Calculated properties

When an intact C–O bond near the interface between SiO₂ and 4H-SiC(11̄00) (0.4 Å into the amorphous SiO2 from interface 1, total charge 0, reaction: C-O + H2O → C-OH + H-O) is calculated with HISS + transition-state theory with a kT/h prefactor (remark: one path at one site in one model; may include a change elsewhere in the stack; more than one step, with one saddle converged; the reactants have a lower arrangement; not checked against measurements), the log10 kf (kf in s⁻¹, ZPE-corrected) at 125 °C is -15.2 and the log10 kf (kf in s⁻¹, ZPE-corrected) at 400 °C is -3.5.